Crystal  Space group  Method  Result
C4H6B12Cs2I12N2  C2/m  r2SCAN+rVV10  number of electrons in occupied 2p states per N atom 3.6; DOS-weighted average of E − E_VBM over occupied N 2p states -3.59 eV; number of electrons in occupied 1s states per H atom 0.6; DOS-weighted average of E − E_VBM over occupied H 1s states -5.84 eV; number of electrons in occupied 5p states per I atom 5.1; DOS-weighted average of E − E_VBM over occupied I 5p states -1.58 eV
DyCoSn2  P-1  r²SCAN  number of electrons in occupied 5p states per Sn atom 2.8; centre of gravity of the occupied Sn 5p states with respect to the Fermi energy -3.05 eV
tetragonal FeCo4Ni4  #139  r²SCAN  number of electrons in occupied 3d states per Fe atom 6.7; centre of gravity of the occupied Fe 3d states with respect to the Fermi energy -3.22 eV; number of electrons in occupied 3d states per Co atom 7.7; centre of gravity of the occupied Co 3d states with respect to the Fermi energy -2.86 eV; number of electrons in occupied 3d states per Ni atom 8.8; centre of gravity of the occupied Ni 3d states with respect to the Fermi energy -2.30 eV
Sc3CuSn3  C2/m  r²SCAN  number of electrons in occupied 3d states per Sc atom 1.9; centre of gravity of the occupied Sc 3d states with respect to the Fermi energy -1.66 eV; number of electrons in occupied 3d states per Cu atom 9.7; centre of gravity of the occupied Cu 3d states with respect to the Fermi energy -3.59 eV; number of electrons in occupied 5s states per Sn atom 1.4; centre of gravity of the occupied Sn 5s states with respect to the Fermi energy -7.87 eV
orthorhombic Mn2CuZn12  #47  r²SCAN  number of electrons in occupied 3d states per Mn atom 5.7; centre of gravity of the occupied Mn 3d states with respect to the Fermi energy -3.16 eV; number of electrons in occupied 3d states per Cu atom 9.8; centre of gravity of the occupied Cu 3d states with respect to the Fermi energy -3.30 eV; number of electrons in occupied 3d states per Zn atom 10; centre of gravity of the occupied Zn 3d states with respect to the Fermi energy -7.76 eV
cubic Th3Ni3Sn4  #220  r²SCAN  number of electrons in occupied 6d states per Th atom 3.0; centre of gravity of the occupied Th 6d states with respect to the Fermi energy -2.35 eV; number of electrons in occupied 5f states per Th atom 0.5; centre of gravity of the occupied Th 5f states with respect to the Fermi energy -1.43 eV; number of electrons in occupied 3d states per Ni atom 8.9; centre of gravity of the occupied Ni 3d states with respect to the Fermi energy -1.80 eV
LaRhCu  Imma  r²SCAN  number of electrons in occupied 3d states per Cu atom 9.7; centre of gravity of the occupied Cu 3d states with respect to the Fermi energy -3.09 eV
SrCaU2O8  R-3m  r²SCAN  number of electrons in occupied 6d states per U atom 1.6; DOS-weighted average of E − E_VBM over occupied U 6d states -3.28 eV; number of electrons in occupied 5f states per U atom 2.5; DOS-weighted average of E − E_VBM over occupied U 5f states -1.54 eV; number of electrons in occupied 2p states per O atom 4.7; DOS-weighted average of E − E_VBM over occupied O 2p states -1.94 eV